rev-vdW-DF2//r2SCAN+rVV10 gives the etch step (*O)SiF3 + CH3F(g) → *OCH3 + SiF4(g) (CH3F breaking the last Si-O back bond; once the site has reacted with 2 HF) on a-SiO2 with 4.1 F atoms/nm² (at the Si atom initially coordinated to three F at 1.56, 1.57 and 1.57 Å and one O at 1.60 Å, breaking the 1.60 Å bond, 1.45 nm² supercell) (remark: r2SCAN+rVV10 missed its lab check on barriers; one patch of a glass that a learned potential made; one site of one small amorphous model; the surface is metastable, as it has a lower form) an activation energy E_a with respect to the adsorbed reactant state of 2.74 eV, a transition-state energy minus the sum of the isolated reactant energies of 2.39 eV and a reverse activation energy relative to the adsorbed products of 2.43 eV. r2SCAN+rVV10 predicts that the etch step (*Si)2(*SiF)SiF + Cl(g) → (*Si)2SiClF + *SiF• (Cl• breaking the Si-Si dimer bond) on mono-F-terminated Si(100)-(2×1) (one F bonded to each dimer atom) (1.18 nm^2 surface supercell) (remark: this method missed its lab check on barriers; no saddle was found; semilocal DFT tends to lower or remove radicals' barriers) has an activation energy from the initial state of 0.00 eV. HSE06-D3(BJ)//r2SCAN+rVV10 predicts that the reaction N-H* + VCl4 → N-VCl3* + HCl (first ligand exchange) on β-Si3N4(0001), surface coverage 6.0 NH2 nm⁻² and 6.0 NH nm⁻² (periodic surface cell, 1.50 nm²) (remark: r2SCAN+rVV10 missed its lab check on barriers; a lower path may exist) has an energy barrier measured from the adsorbed state of 1.03 eV, a ΔE‡ measured from the infinitely separated reactants of -0.13 eV and an overall kinetic barrier for reaction and desorption (largest cumulative climb between any state and a later one) of 1.03 eV. HSE06-D3(BJ)//r2SCAN+rVV10 gives the reaction In(CH3)3(g) → In(CH3)2* + CH3* (dissociative adsorption; In(CH3)2 goes to the Ge rest atom and CH3 to the Ge adatom) at an adatom and the nearest rest atom (bare Ge and bare Ge) on clean Ge(111)-2×2 with adatoms (1.66 nm² cell) (remark: r2SCAN+rVV10 missed its lab check on barriers) an energy barrier measured from the adsorbed state of 0.16 eV, a ΔE‡ measured from the infinitely separated reactants of -0.90 eV and a barrier for the reverse reaction of 1.11 eV. HSE06-D3(BJ)//r2SCAN+rVV10 gives the reaction O-H* + AlMe3 → O-AlMe2* + CH4 (first ligand exchange) on Si0.5Ge0.5(100), with OH on each dimer's Si and H on its Ge, on alternate sides of the row (1.22 nm² cell) (remark: r2SCAN+rVV10 missed its lab check on barriers; one random arrangement of the alloy) an energy barrier measured from the adsorbed state of 0.63 eV, a ΔE‡ measured from the infinitely separated reactants of -0.83 eV and a reverse activation energy from the adsorbed products of 1.49 eV. r2SCAN+rVV10 predicts that the etch step Br2(g) → Br (on 1 O) + Br (on 2 In) (Br2 breaking its Br-Br bond) on clean bixbyite In2O3(111) surface (supercell cross-section 1.78 nm²) (remark: not checked against measurements; a barrierless path may exist; a lower path may exist) has an activation energy E_a with respect to the adsorbed reactant state of 0.15 eV, a transition-state energy minus the sum of the isolated reactant energies of -0.73 eV and a reverse activation barrier of 0.84 eV.